Computed values

At the HSE06 (relaxed in HSE06) level, the F_O defect in amorphous InGaZnO4 with a low mass density of 5.53 g cm⁻³ (on O site, pre-defect bond distances 1.87 Å to Ga and 2.11/2.24/2.42 Å to In) (remark: a learned potential made the glass; not checked against measurements; one site in one model; includes a lasting rearrangement of the glass) shows an energy change on filling the oxygen vacancy from ½F2 (charge 0 before and +1 after, Fermi level at the conduction band edge, negative if favourable) of -4.28 eV and an energy change on filling the oxygen vacancy from ½F2 (charge +2 before and +1 after, Fermi level at the conduction band edge, negative if favourable) of -4.46 eV. According to HISS, N on O's site in amorphous In-Ga-Zn oxide (In:Ga:Zn = 1:4:1) (at an O site originally bonded to Ga at 1.80 Å, Ga at 1.81 Å, Ga at 2.03 Å) (remark: a learned potential made the glass; not checked against measurements, and a related check on crystals missed; one site in one model) has an energy change on filling the oxygen vacancy from ½N2 (charge 0 before and -1 after, Fermi level at the conduction band edge, negative if favourable) of 0.51 eV and an energy change on filling the oxygen vacancy from ½N2 (charge +2 before and -1 after, Fermi level at the conduction band edge, negative if favourable) of -2.80 eV. At the DD-PBE0 level, the Cl_O defect in a-In-Ga-Zn-O with a cation ratio of In:Ga:Zn = 1:3:2 (nearest neighbors of the original O atom: Ga (1.79 Å), Zn (1.94 Å), Zn (2.10 Å), In (2.41 Å)) (remark: a learned potential made the glass; not checked against measurements; one site in one model) shows an energy change on filling the oxygen vacancy from ½Cl2 (charge 0 before and +1 after, Fermi level at the conduction band edge, negative if favourable) of 0.07 eV and an energy change on filling the oxygen vacancy from ½Cl2 (charge +2 before and +1 after, Fermi level at the conduction band edge, negative if favourable) of -2.51 eV. At the DFT-r2SCAN level, the N dopant at the O site of amorphous In-Zn-O with cation ratio In:Zn = 1:2 (in place of an O atom that was bonded to two Zn (1.95, 1.98 Å) and two In (2.17, 2.28 Å)) (remark: a learned potential made the glass; not checked against measurements, and a related check on crystals missed; one site in one model; in a larger cell the conduction band may take its electrons) shows an energy change on filling the oxygen vacancy from ½N2 (charge 0 before and -1 after, Fermi level at the conduction band edge, negative if favourable) of 1.48 eV and an energy change on filling the oxygen vacancy from ½N2 (charge +2 before and -1 after, Fermi level at the conduction band edge, negative if favourable) of 3.67 eV. At the HSE06 (relaxed in HSE06) level, the N dopant at the O site of amorphous In-Zn-O with cation ratio In:Zn = 2:1 (on a fourfold-coordinated O site with In neighbors at 2.05, 2.10, 2.20 and 2.34 Å in the defect-free host) (remark: a learned potential made the glass; not checked against measurements, and a related check on crystals missed; one site in one model) shows an energy change on filling the oxygen vacancy from ½N2 (charge 0 before and -1 after, Fermi level at the conduction band edge, negative if favourable) of 2.31 eV and an energy change on filling the oxygen vacancy from ½N2 (charge +2 before and -1 after, Fermi level at the conduction band edge, negative if favourable) of 3.87 eV. At the DD-PBE0 level, the N dopant at the O site of amorphous In-Ga-O with cation ratio In:Ga = 1:5 (on a fourfold-coordinated O site with Ga neighbors at 1.89, 1.93, 2.06 and 2.28 Å in the defect-free host) (remark: a learned potential made the glass; not checked against measurements, and a related check on crystals missed; one site in one model) shows an energy change on filling the oxygen vacancy from ½N2 (charge 0 before and -1 after, Fermi level at the conduction band edge, negative if favourable) of -0.67 eV and an energy change on filling the oxygen vacancy from ½N2 (charge +2 before and -1 after, Fermi level at the conduction band edge, negative if favourable) of -1.30 eV. At the DD-PBE0 level, N on O's site in amorphous In-Ga-Zn oxide (In:Ga:Zn = 1:1:4) (at an O site originally bonded to Ga at 1.84 Å, Ga at 1.88 Å, Zn at 2.02 Å, Zn at 2.25 Å) (remark: a learned potential made the glass; not checked against measurements, and a related check on crystals missed; one site in one model; includes a lasting rearrangement of the glass) shows an energy change on filling the oxygen vacancy from ½N2 (charge 0 before and -1 after, Fermi level at the conduction band edge, negative if favourable) of -0.30 eV and an energy change on filling the oxygen vacancy from ½N2 (charge +2 before and -1 after, Fermi level at the conduction band edge, negative if favourable) of -1.31 eV. According to DD-PBE0, the N_O defect in a-In-Ga-Zn-O with a cation ratio of In:Ga:Zn = 4:1:1 (on a fourfold-coordinated O site with In neighbors at 2.14, 2.18, 2.24 and 2.40 Å in the defect-free host) (remark: a learned potential made the glass; not checked against measurements, and a related check on crystals missed; one site in one model) has an energy change on filling the oxygen vacancy from ½N2 (charge 0 before and -1 after, Fermi level at the conduction band edge, negative if favourable) of 0.54 eV and an energy change on filling the oxygen vacancy from ½N2 (charge +2 before and -1 after, Fermi level at the conduction band edge, negative if favourable) of -0.52 eV. At the HSE06 (relaxed in HSE06) level, the F dopant at the O site of amorphous Ga-Zn-O with cation ratio Ga:Zn = 1:2 (O site, original bond lengths 1.82 Å (Ga), 1.92 Å (Zn), 1.99 Å (Zn)) (remark: a learned potential made the glass; not checked against measurements; one site in one model) shows an energy change on filling the oxygen vacancy from ½F2 (charge 0 before and +1 after, Fermi level at the conduction band edge, negative if favourable) of -4.36 eV and an energy change on filling the oxygen vacancy from ½F2 (charge +2 before and +1 after, Fermi level at the conduction band edge, negative if favourable) of -5.73 eV. At the DFT-HSE06 level, the N_O defect in a-In-Ga-Zn-O with a cation ratio of In:Ga:Zn = 10:1:1 (on O site, pre-defect bond distances 2.03 Å to Zn and 2.13/2.16/2.37 Å to In) (remark: a learned potential made the glass; not checked against measurements, and a related check on crystals missed; one site in one model) shows an energy change on filling the oxygen vacancy from ½N2 (charge 0 before and -1 after, Fermi level at the conduction band edge, negative if favourable) of 0.97 eV and an energy change on filling the oxygen vacancy from ½N2 (charge +2 before and -1 after, Fermi level at the conduction band edge, negative if favourable) of 1.50 eV. At the DFT-r2SCAN level, the N dopant at the O site of amorphous In-Zn-O with cation ratio In:Zn = 5:1 (O site, original bond lengths 1.93 Å (Zn), 2.10 Å (In), 2.14 Å (In)) (remark: a learned potential made the glass; not checked against measurements, and a related check on crystals missed; one site in one model; in a larger cell the conduction band may take its electrons) shows an energy change on filling the oxygen vacancy from ½N2 (charge 0 before and -1 after, Fermi level at the conduction band edge, negative if favourable) of 1.21 eV and an energy change on filling the oxygen vacancy from ½N2 (charge +2 before and -1 after, Fermi level at the conduction band edge, negative if favourable) of 2.97 eV. At the DFT-r2SCAN level, N on O's site in amorphous In-Ga oxide (In:Ga = 1:1) (at an O site originally bonded to Ga at 1.82 Å, Ga at 2.01 Å, In at 2.16 Å, In at 2.20 Å) (remark: a learned potential made the glass; not checked against measurements, and a related check on crystals missed; one site in one model; includes a lasting rearrangement of the glass) shows an energy change on filling the oxygen vacancy from ½N2 (charge 0 before and -1 after, Fermi level at the conduction band edge, negative if favourable) of 0.88 eV and an energy change on filling the oxygen vacancy from ½N2 (charge +2 before and -1 after, Fermi level at the conduction band edge, negative if favourable) of 1.95 eV. At the DFT-r2SCAN level, the N dopant at the O site of amorphous Ga-Zn-O with cation ratio Ga:Zn = 1:1 (at the oxygen site bound to gallium at 1.84 and 1.86 Å and to zinc at 1.94 Å before defect formation) (remark: a learned potential made the glass; not checked against measurements, and a related check on crystals missed; one site in one model) shows an energy change on filling the oxygen vacancy from ½N2 (charge 0 before and -1 after, Fermi level at the conduction band edge, negative if favourable) of 0.46 eV and an energy change on filling the oxygen vacancy from ½N2 (charge +2 before and -1 after, Fermi level at the conduction band edge, negative if favourable) of -0.20 eV. According to DD-PBE0, Cl on O's site in amorphous Ga-Zn oxide (Ga:Zn = 2:1) (at an O site originally bonded to Ga at 1.87 Å, Ga at 1.90 Å, Ga at 1.94 Å) (remark: a learned potential made the glass; not checked against measurements; one site in one model) has an energy change on filling the oxygen vacancy from ½Cl2 (charge 0 before and +1 after, Fermi level at the conduction band edge, negative if favourable) of -0.86 eV and an energy change on filling the oxygen vacancy from ½Cl2 (charge +2 before and +1 after, Fermi level at the conduction band edge, negative if favourable) of -3.27 eV. At the DFT-HSE06 level, the Cl dopant at the O site of amorphous In-Ga-O with cation ratio In:Ga = 3:1 (on a fourfold-coordinated O site with In neighbors at 2.15, 2.16, 2.17 and 2.21 Å in the defect-free host) (remark: a learned potential made the glass; not checked against measurements; one site in one model) shows an energy change on filling the oxygen vacancy from ½Cl2 (charge 0 before and +1 after, Fermi level at the conduction band edge, negative if favourable) of -1.41 eV and an energy change on filling the oxygen vacancy from ½Cl2 (charge +2 before and +1 after, Fermi level at the conduction band edge, negative if favourable) of -1.36 eV. At the HISS level, the Cl_O defect in a-In-Ga-Zn-O with a cation ratio of In:Ga:Zn = 5:1:6 (O site, original bond lengths 1.82 Å (Ga), 2.13 Å (In), 2.19 Å (In)) (remark: a learned potential made the glass; not checked against measurements; one site in one model) shows an energy change on filling the oxygen vacancy from ½Cl2 (charge 0 before and +1 after, Fermi level at the conduction band edge, negative if favourable) of -2.31 eV and an energy change on filling the oxygen vacancy from ½Cl2 (charge +2 before and +1 after, Fermi level at the conduction band edge, negative if favourable) of -1.78 eV. At the DFT-HSE06 level, the F_O defect in a-In-Ga-Zn-O with a cation ratio of In:Ga:Zn = 2:3:1 (in place of an O atom that was bonded to two Ga (1.95, 2.12 Å) and two In (2.13, 2.30 Å)) (remark: a learned potential made the glass; not checked against measurements; one site in one model) shows an energy change on filling the oxygen vacancy from ½F2 (charge 0 before and +1 after, Fermi level at the conduction band edge, negative if favourable) of -4.55 eV and an energy change on filling the oxygen vacancy from ½F2 (charge +2 before and +1 after, Fermi level at the conduction band edge, negative if favourable) of -4.87 eV. At the HSE06 (relaxed in HSE06) level, the F dopant at the O site of amorphous In-Ga-O with cation ratio In:Ga = 1:2 (on a fourfold-coordinated O site with Ga neighbors at 1.88, 1.94, 2.03 and 2.07 Å in the defect-free host) (remark: a learned potential made the glass; not checked against measurements; one site in one model) shows an energy change on filling the oxygen vacancy from ½F2 (charge 0 before and +1 after, Fermi level at the conduction band edge, negative if favourable) of -3.94 eV and an energy change on filling the oxygen vacancy from ½F2 (charge +2 before and +1 after, Fermi level at the conduction band edge, negative if favourable) of -4.30 eV. At the DFT-HSE06 level, the F_O defect in a-In-Ga-Zn-O with a cation ratio of In:Ga:Zn = 3:2:1 (at the oxygen site bound to gallium at 1.85 and 1.88 Å and to indium at 2.20 Å before defect formation) (remark: a learned potential made the glass; not checked against measurements; one site in one model) shows an energy change on filling the oxygen vacancy from ½F2 (charge 0 before and +1 after, Fermi level at the conduction band edge, negative if favourable) of -4.74 eV and an energy change on filling the oxygen vacancy from ½F2 (charge +2 before and +1 after, Fermi level at the conduction band edge, negative if favourable) of -3.99 eV. According to HSE06 (relaxed in HSE06), F on O's site in amorphous In-Ga-Zn oxide (In:Ga:Zn = 1:1:2) (at an O site originally bonded to Zn at 1.98 Å, In at 2.11 Å, Zn at 2.13 Å, In at 2.21 Å) (remark: a learned potential made the glass; not checked against measurements; one site in one model) has an energy change on filling the oxygen vacancy from ½F2 (charge +2 before and +1 after, Fermi level at the conduction band edge, negative if favourable) of -4.99 eV. According to DFT-HSE06, the N_O defect in a-In-Ga-Zn-O with a cation ratio of In:Ga:Zn = 2:1:2 (in place of an O atom that was bonded to two Zn (2.03, 2.08 Å) and two In (2.11, 2.25 Å)) (remark: a learned potential made the glass; not checked against measurements, and a related check on crystals missed; one site in one model) has an energy change on filling the oxygen vacancy from ½N2 (charge 0 before and -1 after, Fermi level at the conduction band edge, negative if favourable) of 0.77 eV and an energy change on filling the oxygen vacancy from ½N2 (charge +2 before and -1 after, Fermi level at the conduction band edge, negative if favourable) of 1.43 eV. At the DFT-HSE06 level, the F dopant at the O site of amorphous Ga-Zn-O with cation ratio Ga:Zn = 5:1 (at the oxygen site bound to gallium at 1.81 and 1.84 Å and to zinc at 2.08 Å before defect formation) (remark: a learned potential made the glass; not checked against measurements; one site in one model) shows an energy change on filling the oxygen vacancy from ½F2 (charge 0 before and +1 after, Fermi level at the conduction band edge, negative if favourable) of -3.22 eV and an energy change on filling the oxygen vacancy from ½F2 (charge +2 before and +1 after, Fermi level at the conduction band edge, negative if favourable) of -4.58 eV. According to HISS, the Cl_O defect in a-In-Ga-Zn-O with a cation ratio of In:Ga:Zn = 5:1:3 (mean of the values at the individual sites) (remark: a learned potential made the glass; not checked against measurements; the sites that gave a value needn't be typical) has an energy change on filling the oxygen vacancy from ½Cl2 (charge 0 before and +1 after, Fermi level at the conduction band edge, negative if favourable) of -1.36 eV and an energy change on filling the oxygen vacancy from ½Cl2 (charge +2 before and +1 after, Fermi level at the conduction band edge, negative if favourable) of -1.62 eV. At the DFT-r2SCAN level, F_O in a-In2O3 (on a fourfold-coordinated O site with In neighbors at 2.12, 2.12, 2.18 and 2.25 Å in the defect-free host) (remark: a learned potential made the glass; not checked against measurements; one site in one model) shows an energy change on filling the oxygen vacancy from ½F2 (charge 0 before and +1 after, Fermi level at the conduction band edge, negative if favourable) of -5.10 eV and an energy change on filling the oxygen vacancy from ½F2 (charge +2 before and +1 after, Fermi level at the conduction band edge, negative if favourable) of -4.16 eV. According to DFT-r2SCAN, the N_O defect in a-In-Ga-Zn-O with a cation ratio of In:Ga:Zn = 2:1:1 (on a fourfold-coordinated O site with In neighbors at 2.10, 2.17, 2.19 and 2.38 Å in the defect-free host) (remark: a learned potential made the glass; not checked against measurements, and a related check on crystals missed; one site in one model) has an energy change on filling the oxygen vacancy from ½N2 (charge 0 before and -1 after, Fermi level at the conduction band edge, negative if favourable) of 0.00 eV and an energy change on filling the oxygen vacancy from ½N2 (charge +2 before and -1 after, Fermi level at the conduction band edge, negative if favourable) of -0.07 eV. According to HISS, the F_O defect in a-In-Ga-Zn-O with a cation ratio of In:Ga:Zn = 3:1:1 (O site, first coordination shell in the undefected structure: 3 In at 2.06, 2.06, 2.17 Å) (remark: a learned potential made the glass; not checked against measurements; one site in one model) has an energy change on filling the oxygen vacancy from ½F2 (charge 0 before and +1 after, Fermi level at the conduction band edge, negative if favourable) of -4.11 eV and an energy change on filling the oxygen vacancy from ½F2 (charge +2 before and +1 after, Fermi level at the conduction band edge, negative if favourable) of -5.19 eV. According to HISS, N on O's site in amorphous In-Ga oxide (In:Ga = 2:1) (at an O site originally bonded to Ga at 1.85 Å, In at 2.17 Å, In at 2.18 Å, Ga at 2.23 Å) (remark: a learned potential made the glass; not checked against measurements, and a related check on crystals missed; one site in one model) has an energy change on filling the oxygen vacancy from ½N2 (charge 0 before and -1 after, Fermi level at the conduction band edge, negative if favourable) of -0.39 eV and an energy change on filling the oxygen vacancy from ½N2 (charge +2 before and -1 after, Fermi level at the conduction band edge, negative if favourable) of -0.48 eV. At the HSE06 (relaxed in HSE06) level, the F_O defect in a-In-Ga-Zn-O with a cation ratio of In:Ga:Zn = 1:3:6 (former O site (originally 2 × Zn at 1.92/1.97 Å, 1 × Ga at 2.03 Å, 1 × In at 2.23 Å)) (remark: a learned potential made the glass; not checked against measurements; one site in one model; a lower form of another sort isn't counted) shows an energy change on filling the oxygen vacancy from ½F2 (charge 0 before and +1 after, Fermi level at the conduction band edge, negative if favourable) of -3.99 eV. At the DFT-HSE06 level, the F dopant at the O site of amorphous In-Zn-O with cation ratio In:Zn = 1:3 (in place of an O atom that was bonded to two Zn (1.92, 2.15 Å) and two In (2.17, 2.43 Å)) (remark: a learned potential made the glass; not checked against measurements; one site in one model) shows an energy change on filling the oxygen vacancy from ½F2 (charge 0 before and +1 after, Fermi level at the conduction band edge, negative if favourable) of -4.48 eV and an energy change on filling the oxygen vacancy from ½F2 (charge +2 before and +1 after, Fermi level at the conduction band edge, negative if favourable) of -4.35 eV. According to DFT-r2SCAN, N on O's site in amorphous In-Zn oxide (In:Zn = 1:1) (at an O site originally bonded to Zn at 1.95 Å, In at 2.05 Å, In at 2.11 Å) (remark: a learned potential made the glass; not checked against measurements, and a related check on crystals missed; one site in one model) has an energy change on filling the oxygen vacancy from ½N2 (charge 0 before and -1 after, Fermi level at the conduction band edge, negative if favourable) of 0.81 eV and an energy change on filling the oxygen vacancy from ½N2 (charge +2 before and -1 after, Fermi level at the conduction band edge, negative if favourable) of 1.31 eV. According to HISS, the N dopant at the O site of amorphous Ga-Zn-O with cation ratio Ga:Zn = 1:5 (at the oxygen site bound to zinc at 1.88 and 1.90 Å and to gallium at 1.98 Å before defect formation) (remark: a learned potential made the glass; not checked against measurements, and a related check on crystals missed; one site in one model; includes a lasting rearrangement of the glass) has an energy change on filling the oxygen vacancy from ½N2 (charge 0 before and -1 after, Fermi level at the conduction band edge, negative if favourable) of 0.71 eV and an energy change on filling the oxygen vacancy from ½N2 (charge +2 before and -1 after, Fermi level at the conduction band edge, negative if favourable) of -0.55 eV. According to DFT-HSE06, F_O in a-Ga2O3 (O site, first coordination shell in the undefected structure: 3 Ga at 1.83, 1.93, 1.95 Å) (remark: a learned potential made the glass; not checked against measurements; one site in one model) has an energy change on filling the oxygen vacancy from ½F2 (charge 0 before and +1 after, Fermi level at the conduction band edge, negative if favourable) of -4.03 eV and an energy change on filling the oxygen vacancy from ½F2 (charge +2 before and +1 after, Fermi level at the conduction band edge, negative if favourable) of -5.16 eV.